According to r²SCAN+rVV10, the reaction Hf-O + H2O → Hf-OH + H-O of one molecule with one Hf-O bond in amorphous phase of Hf$_2$Si$_2$O$_5$N$_2$ (at one 2.36 Å bond picked as typical, with the attacked Hf bonded to 6 O and 1 N, and the leaving O to 3 Hf at angles of 91° and 124° to the bond) (remark: this method missed its lab check on reaction energies; a learned potential made the glass; other bonds change too; the search is unsure in glasses with a metal) has a G(products) − G(reactants) at 25 °C with each gas at 1 bar of 1.35 eV, a G(products) − G(reactants) at 400 °C with each gas at 1 bar of 2.00 eV and a G(products) − G(reactants) at 900 °C with each gas at 1 bar of 2.82 eV.
At the r²SCAN+rVV10 level, the reaction Si-C + H2 → Si-H + H-C of one molecule with one Si-C bond in amorphous Si$_{40}$O$_{40}$N$_{18}$C$_{10}$H$_{14}$ cell representing SiOCN with 11 at.% H (at one 1.84 Å bond picked as typical, with the attacked Si bonded to 1 O, 2 N and 1 C, and the leaving C to 2 H and 2 Si at angles of 106°, 113° and 114° to the bond) (remark: this method missed its lab check on reaction energies; the glass is a bond-switching model) shows a G(products) − G(reactants) at 25 °C with each gas at 1 bar of 2.27 eV, a G(products) − G(reactants) at 400 °C with each gas at 1 bar of 2.78 eV and a G(products) − G(reactants) at 900 °C with each gas at 1 bar of 3.49 eV.
According to r²SCAN+rVV10, the reaction B-O + H2 → B-H + H-O of one molecule with one B-O bond in borophosphosilicate glass (Si$_{28}$B$_6$P$_4$O$_{75}$, B:P:Si = 3:2:14) (at one 1.35 Å bond picked as typical, with the attacked B bonded to 3 O, and the leaving O to 1 B and 1 Si at an angle of 142° to the bond) (remark: this method missed its lab check on reaction energies; the glass is a bond-switching model) has a G(products) − G(reactants) at 25 °C with each gas at 1 bar of 1.45 eV, a G(products) − G(reactants) at 400 °C with each gas at 1 bar of 1.89 eV and a G(products) − G(reactants) at 900 °C with each gas at 1 bar of 2.47 eV.
At the r²SCAN+rVV10 level, the reaction Si-C + H2 → Si-H + H-C of one molecule with one Si-C bond in amorphous silicon oxycarbide with 9% C and no H (modelled as Si42C10O64) (at one 1.92 Å bond picked as typical, with the attacked Si bonded to 2 O and 2 C, and the leaving C to 4 Si at angles of 100°, 110° and 113° to the bond) (remark: this method missed its lab check on reaction energies; the glass is a bond-switching model) shows a G(products) − G(reactants) at 25 °C with each gas at 1 bar of 1.75 eV, a G(products) − G(reactants) at 400 °C with each gas at 1 bar of 2.26 eV and a G(products) − G(reactants) at 900 °C with each gas at 1 bar of 2.96 eV.
At the r²SCAN+rVV10 level, the reaction Hf-O + HCl → Hf-Cl + H-O of one molecule with one Hf-O bond in amorphous phase of HfO$_2$ (at one 2.21 Å bond picked for a low transition state, with the attacked Hf bonded to 7 O, and the leaving O to 3 Hf at angles of 93° and 122° to the bond) (remark: this method missed its lab check on reaction energies; a learned potential made the glass; other bonds change too; the search is unsure in glasses with a metal; the molecule falls apart with no barrier; the attacked bond doesn't fully break; includes a lasting rearrangement of the glass) shows a G(products) − G(reactants) at 25 °C with each gas at 1 bar of 1.23 eV, a G(products) − G(reactants) at 400 °C with each gas at 1 bar of 1.84 eV and a G(products) − G(reactants) at 900 °C with each gas at 1 bar of 2.63 eV.
According to r²SCAN+rVV10, the reaction Si-C + CH3OH → Si-OCH3 + H-C of one molecule with one Si-C bond in hydrogenated amorphous silicon carbonitride (a-SiCN:H, 39 at.% H, Si$_{36}$N$_{22}$C$_{28}$H$_{54}$ cell) (at one 1.96 Å bond picked for a low transition state, with the attacked Si bonded to 1 N and 3 C, and the leaving C to 1 H and 3 Si at angles of 102°, 111° and 121° to the bond) (remark: this method missed its lab check on reaction energies; the glass is a bond-switching model) has a G(products) − G(reactants) at 25 °C with each gas at 1 bar of -0.79 eV, a G(products) − G(reactants) at 400 °C with each gas at 1 bar of -0.08 eV and a G(products) − G(reactants) at 900 °C with each gas at 1 bar of 0.81 eV.
According to r²SCAN+rVV10, the reaction Si-C + NH3 → Si-NH2 + H-C of one molecule with one Si-C bond in hydrogenated amorphous silicon carbide (a-SiC:H, 42 at.% H, Si$_{40}$C$_{44}$H$_{60}$ cell) (at one 1.9 Å bond picked as typical, with the attacked Si bonded to 4 C, and the leaving C to 2 H and 2 Si at angles of 106°, 108° and 109° to the bond) (remark: this method missed its lab check on reaction energies; the glass is a bond-switching model) has a G(products) − G(reactants) at 25 °C with each gas at 1 bar of 2.33 eV, a G(products) − G(reactants) at 400 °C with each gas at 1 bar of 2.96 eV and a G(products) − G(reactants) at 900 °C with each gas at 1 bar of 3.77 eV.
At the r²SCAN+rVV10 level, the reaction In-O + HF → In-F + H-O of one molecule with one In-O bond in amorphous phase of In$_2$O$_3$ (at one 2.08 Å bond picked for a low transition state, with the attacked In bonded to 5 O, and the leaving O to 3 In at angles of 118° and 119° to the bond) (remark: this method missed its lab check on reaction energies; a learned potential made the glass; other bonds change too; the search is unsure in glasses with a metal; the molecule falls apart with no barrier; the attacked bond doesn't fully break; the energy may include a settling of the glass) shows a G(products) − G(reactants) at 25 °C with each gas at 1 bar of -0.55 eV, a G(products) − G(reactants) at 400 °C with each gas at 1 bar of 0.05 eV and a G(products) − G(reactants) at 900 °C with each gas at 1 bar of 0.82 eV.
According to r²SCAN+rVV10, the reaction In-O + H2O → In-OH + H-O of one molecule with one In-O bond in amorphous InGaZnO4 (at one 2.1 Å bond picked for a low product, with the attacked In bonded to 5 O, and the leaving O to 2 In and 2 Zn at angles of 101°, 119° and 128° to the bond) (remark: this method missed its lab check on reaction energies; a learned potential made the glass; other bonds change too; the search is unsure in glasses with a metal; the molecule falls apart with no barrier; the attacked bond doesn't fully break) has a G(products) − G(reactants) at 25 °C with each gas at 1 bar of -0.20 eV, a G(products) − G(reactants) at 400 °C with each gas at 1 bar of 0.47 eV and a G(products) − G(reactants) at 900 °C with each gas at 1 bar of 1.32 eV.
At the r²SCAN+rVV10 level, the reaction Si-C + H2O → Si-OH + H-C of one molecule with one Si-C bond in amorphous Si$_{28}$B$_{24}$N$_{54}$C$_8$H$_{10}$ cell representing SiBCN with 8 at.% H (at one 1.82 Å bond picked for a low transition state, with the attacked Si bonded to 3 N and 1 C, and the leaving C to 1 B and 2 Si at angles of 106° and 133° to the bond) (remark: this method missed its lab check on reaction energies; the glass is a bond-switching model; other bonds change too; this glass's gap and easiest reactions may be those of defects; the attacked bond doesn't fully break; counted from a lower form of the glass) shows a G(products) − G(reactants) at 25 °C with each gas at 1 bar of -0.36 eV, a G(products) − G(reactants) at 400 °C with each gas at 1 bar of 0.26 eV and a G(products) − G(reactants) at 900 °C with each gas at 1 bar of 1.05 eV.
At the r²SCAN+rVV10 level, the reaction Si-O + H2O → Si-OH + H-O of one molecule with one Si-O bond in amorphous phase of Si$_4$O$_5$N$_2$ (at one 1.62 Å bond picked as typical, with the attacked Si bonded to 3 O and 1 N, and the leaving O to 2 Si at an angle of 124° to the bond) (remark: this method missed its lab check on reaction energies; a learned potential made the glass; the attacked bond doesn't fully break) shows a G(products) − G(reactants) at 25 °C with each gas at 1 bar of 1.70 eV, a G(products) − G(reactants) at 400 °C with each gas at 1 bar of 2.32 eV and a G(products) − G(reactants) at 900 °C with each gas at 1 bar of 3.11 eV.
At the r²SCAN+rVV10 level, the reaction Si-H + HF → Si-F + H2 of one molecule with one Si-H bond in hydrogenated amorphous silicon carbonitride (a-SiCN:H, 21 at.% H, Si$_{46}$N$_{32}$C$_{26}$H$_{28}$ cell) (at one 1.47 Å bond picked for a low transition state, with the attacked Si bonded to 1 H, 2 N and 1 C, and the leaving H to 1 Si) (remark: this method missed its lab check on reaction energies; the glass is a bond-switching model; this glass's gap and easiest reactions may be those of defects) shows a ΔG$_{rxn}$ (25 °C, gas-phase byproduct, each gas at 1 bar) of -1.35 eV, a ΔG$_{rxn}$ (400 °C, gas-phase byproduct, each gas at 1 bar) of -1.26 eV and a ΔG$_{rxn}$ (900 °C, gas-phase byproduct, each gas at 1 bar) of -1.18 eV.